Simulation summary

Compound; Space group; Case; Theory; Remark; Result
WBa3O6; Fm-3m, cubic; at 5 GPa; DD-r²SCANH; -; computed band-gap energy 4.90 eV
Co3AgCu4; Pmm2; on the lattice of Pt3AgCu4; DFT (PBEsol); -; "average nearest-neighbor distance 2.530 Å; ⟨dNN⟩ (Co site, 12-fold coordination) 2.646 Å"
Sn2TaZrTe8; P2/m, monoclinic; -; r²SCAN+rVV10; -; DOS near EF (about ±0.4 eV) 0.403 states/eV per atom
SnFeTh2N2As2; P-4m2, tetragonal; -; HSE12s; -; magnetic moment 0.32 μ_B/atom
Al3Nb5C; P63/mcm, hexagonal; -; BEEF-vdW; doubtful: it includes the strain energy of another functional's geometry; ΔHf -0.40 eV per atom
SnCo; Pm-3m, cubic; -; SevenNet-0 (machine-learned potential); -; incompressibility 134 GPa
HoSCl; Pmmn, orthorhombic; at 8 GPa; HSE06+D3(BJ); -; largest local magnetic moment (spin contribution) 3.948 μB
Zn4CdMgO6; P3, trigonal; -; r2SCAN meta-GGA; -; electron effective mass m* 0.21 m₀